Crystal & Case & Theory & Remark & ¹¹⁵In quadrupolar coupling constant C_Q [MHz] & Quadrupole asymmetry parameter η \\
\hline
non-crystalline In-Ga oxide of metal composition In:Ga = 2:1 & In atom (bonded to 5 O; 3.98 Å from the defect) at an O vacancy (charge 0; the missing O was bonded to 2 In and 1 Ga; nearest metals Ga at 1.5 Å, In at 1.9 Å, In at 2.4 Å, In at 3.2 Å and Ga at 3.3 Å) & r2SCAN & such values missed their lab check, which had only other elements; a learned potential made the glass; the sign means little, as η is near 1 & 303 & 0.92 \\
non-crystalline In-Zn oxide of metal composition In:Zn = 5:1 & In atom (bonded to 5 O; to 6 O without the defect; 2.71 Å from the defect) at an O vacancy with one H 3.7 Å away (charge -1; as H on metal; the missing O was bonded to 3 In; the metals nearest to the vacant site are In at 1.9 Å, In at 2.0 Å, In at 2.4 Å, In at 2.7 Å and Zn at 4.0 Å) & r2SCAN & such values missed their lab check, which had only other elements; a learned potential made the glass; the structure isn't a minimum in HSE06; it may ionize in a larger cell; metals trap two of the electrons, and in HSE06 such forms are almost never as stable as charge +1 & 233 & 0.48 \\